[r2SCAN+rVV10] Ba3Ga2As4 (C2/m): reflectance at 450 nm = 40 %, reflectance at 550 nm = 38 %, reflectance at 633 nm = 37 %, reflectance at 650 nm = 37 %
[DFT-r2SCAN] Ru5La2Si4 (Fmmm, no. 69): reflectance at 450 nm = 43 %, reflectance at 550 nm = 50 %, reflectance at 633 nm = 48 %, reflectance at 650 nm = 47 %
[DFT-r2SCAN] Au4RuY5 (P4/mmm, no. 123): reflectance at 450 nm = 35 %, reflectance at 550 nm = 49 %, reflectance at 633 nm = 50 %, reflectance at 650 nm = 51 %
[DFT-r2SCAN] Y2Sr2Ge2O (I4/mmm, no. 139): reflectance at 450 nm = 45 %, reflectance at 550 nm = 35 %, reflectance at 633 nm = 39 %, reflectance at 650 nm = 40 %
[DFT-r2SCAN] Ga4AgPt3La2 (P-4m2, no. 115): reflectance at 450 nm = 51 %, reflectance at 550 nm = 53 %, reflectance at 633 nm = 61 %, reflectance at 650 nm = 63 %
[DFT-r2SCAN] IrCoY (Imma, no. 74): reflectance at 450 nm = 57 %, reflectance at 550 nm = 57 %, reflectance at 633 nm = 58 %, reflectance at 650 nm = 59 %
[r2SCAN+rVV10] La4Sb3N2 (C2/m, no. 12): reflectance at 450 nm = 32 %, reflectance at 550 nm = 31 %, reflectance at 633 nm = 29 %, reflectance at 650 nm = 29 %
[DFT-r2SCAN] In7Cu2La3 (Cmmm, no. 65): reflectance at 450 nm = 51 %, reflectance at 550 nm = 56 %, reflectance at 633 nm = 58 %, reflectance at 650 nm = 58 %
[DFT-r2SCAN] Zn4Pt5W (P4/mmm, no. 123): reflectance at 450 nm = 55 %, reflectance at 550 nm = 62 %, reflectance at 633 nm = 66 %, reflectance at 650 nm = 66 %
[DFT-r2SCAN] Al4Ra (I4/mmm, no. 139): reflectance at 450 nm = 65 %, reflectance at 550 nm = 63 %, reflectance at 633 nm = 59 %, reflectance at 650 nm = 59 %
[DFT-r2SCAN] Sr4Mg3Ga2 (C2/m): reflectance at 450 nm = 51 %, reflectance at 550 nm = 60 %, reflectance at 633 nm = 63 %, reflectance at 650 nm = 63 %
[DFT-r2SCAN] CaNb3Se6 (P63/mcm): reflectance at 450 nm = 38 %, reflectance at 550 nm = 40 %, reflectance at 633 nm = 37 %, reflectance at 650 nm = 36 %
[DFT-r2SCAN] SnZn2Ir4Ti (P4/mmm, no. 123): reflectance at 450 nm = 53 %, reflectance at 550 nm = 54 %, reflectance at 633 nm = 52 %, reflectance at 650 nm = 51 %
[DFT-r2SCAN] AgIr3Ca2Ge4 (P-4m2, no. 115): reflectance at 450 nm = 48 %, reflectance at 550 nm = 56 %, reflectance at 633 nm = 68 %, reflectance at 650 nm = 70 %
[DFT-r2SCAN] ordered CaNi2As0.5P1.5 (P-4m2, no. 115): reflectance at 450 nm = 33 %, reflectance at 550 nm = 45 %, reflectance at 633 nm = 56 %, reflectance at 650 nm = 57 %
[r2SCAN+rVV10] Sc4SnSbTe2 (P2/m): reflectance at 450 nm = 37 %, reflectance at 550 nm = 39 %, reflectance at 633 nm = 40 %, reflectance at 650 nm = 41 %